Simulation summary

With r2SCAN, with faces that PET-OMat relaxed and DFT didn't, we obtain for BiPO4 (P21/m) an energy of formation for a particle size of 5 nm, from surface slabs optimised solely by an ML potential of -2.042 eV atom⁻¹.